{"compound": "tetragonal CsAuS2", "space_group": "P4/mbm", "method": "GGA-PBEsol", "atomic volume [Å³/atom]": 28.4}
{"compound": "tetragonal WRh2Ni", "space_group": "I4/mmm", "method": "GGA-PBEsol", "atomic volume [Å³/atom]": 13.2}
{"compound": "orthorhombic Ru2Ge", "space_group": "Pnma", "method": "GGA-PBEsol", "atomic volume [Å³/atom]": 13.6}
{"compound": "triclinic KHSO3", "space_group": "P-1", "method": "MACE-MPA-0+D3(BJ) (machine-learned potential)", "atomic volume [Å³/atom]": 14.1}
{"compound": "Mn2FeGe3", "space_group": "Cmmm", "method": "GGA-PBEsol", "atomic volume [Å³/atom]": 14.3}
{"compound": "trigonal ordered Cs1.5Rb0.5KBi", "space_group": "P3m1", "method": "r²SCAN", "atomic volume [Å³/atom]": 52.6}
{"compound": "monoclinic ThSnS3", "space_group": "P21/m", "method": "MACE-MPA-0+D3(BJ) (machine-learned potential)", "atomic volume [Å³/atom]": 23.9}
{"compound": "Zn2Cd2SeTe3", "space_group": "R3m", "system": "2 + 2 superlattice", "method": "PBEsol+U", "atomic volume [Å³/atom]": 29.7}
{"compound": "orthorhombic WCrNi", "space_group": "Imma", "method": "PET-OMat-S (machine-learned potential)", "atomic volume [Å³/atom]": 12.6}
{"compound": "NiPtCu6", "space_group": "I4mm", "system": "1 + 1 superlattice", "method": "PET-OMat-S (machine-learned potential)", "atomic volume [Å³/atom]": 12.2}
{"compound": "orthorhombic Sn2Ge2SPoTe2", "space_group": "Cmm2", "system": "periodic 2/2 multilayer", "method": "PET-MAD-S 1.6 (machine-learned potential)", "atomic volume [Å³/atom]": 29.9}
{"compound": "rhombohedral ordered Mg0.5Cd0.5GeP2", "space_group": "R3m", "system": "periodic 1/1 multilayer", "method": "GGA-PBEsol", "atomic volume [Å³/atom]": 22.6}
{"compound": "tetragonal zinc thiogallate (ZnGa2S4)", "space_group": "P-42m", "method": "GGA-PBEsol", "atomic volume [Å³/atom]": 20.2}
{"compound": "monoclinic ordered Hf0.5Ti0.5Te2", "space_group": "C2/m", "method": "r2SCAN+D3(BJ)", "atomic volume [Å³/atom]": 28.9}
{"compound": "tetragonal ordered Ba0.5Sr0.5Se2Te", "space_group": "P-4", "system": "periodic 1/1 multilayer", "method": "HSE", "atomic volume [Å³/atom]": 28.8}
{"compound": "monoclinic Zr2Fe7", "space_group": "C2/m", "method": "PET-OMat-S (machine-learned potential)", "atomic volume [Å³/atom]": 13.6}